First-principles data

TASK gives monoclinic LuHOSe(010) (P21/m) (slab thickness = 7.8 Å) a computed smallest direct gap of 4.251 eV.